We ran r2SCAN+rVV10 on orthorhombic Mg4TeSe3 [Pmn2_1, orthorhombic] and found that its formation enthalpy is -1.34 eV atom⁻¹. When tetragonal Nb2Pm3N6 [I4/mmm, tetragonal] is calculated with r2SCAN meta-GGA, the formation enthalpy is -1.51 eV atom⁻¹.